crystal; system; functional; remark; result
the reaction AlH(Cp)* → Al(Cp)* + H* on Al-terminated Ni2Al3(10-11); -; harmonic transition-state theory on rev-vdW-DF2; this method missed its lab check on barriers; "log₁₀ of the forward rate constant kf (s⁻¹) at 200 °C 11.2; log₁₀ of the forward rate constant kf (s⁻¹) at 300 °C 11.8; log₁₀ of the forward rate constant kf (s⁻¹) at 400 °C 12.2; log10 kb (s⁻¹ per site, unit coverages) at 300 °C 10.1"
alpha-Al₂O₃; germanium incorporated on the aluminum sublattice neighboring germanium incorporated on the aluminum sublattice, charge state -1, total spin 1/2, approximate point group C1; r²SCAN on HSE06 geometries; this charge is never the stable one; "total aluminum spin population 0.01 electrons; total germanium spin population 0.40 electrons; total oxygen spin population 0.58 electrons"